First-principles data

| formula | space group | method | result |
|---|---|---|---|
| Y2AgGa8 | P4/mmm | DFT (r2SCAN) | optical dielectric constant (real part, 633 nm) -13; imaginary permittivity ε″ at 633 nm 33 |
| CsAl(SO4)2 | P-3m1 | r2SCAN shifted to the HSE06 gap | refractive index for 589 nm light polarised normal to the c axis 1.54; refractive index for 589 nm light polarised parallel to the c-axis 1.55 |